HSE06 run on orthorhombic hafnium oxide (HfO2) in Pca2_1, aluminum–nitrogen defect pair (Al_Hf–N_O), charge +3, spin 1/2, on the O site with 3 Hf at a mean 2.10 Å, about C1 symmetry, nucleus: O with 1 N at 1.35 Å and 2 Hf at 2.21 to 2.29 Å, 1.35 Å from the atom with the most spin (remark: the electron may be partly the host's own) finished: smallest-magnitude principal value of the ¹⁷O hyperfine tensor = 8.47 MHz, ¹⁷O A-tensor eigenvalue of intermediate magnitude = 10.4 MHz, ¹⁷O A-tensor eigenvalue of largest magnitude = -56.5 MHz, core-polarization contribution to the ¹⁷O isotropic hyperfine coupling constant = 15.7 MHz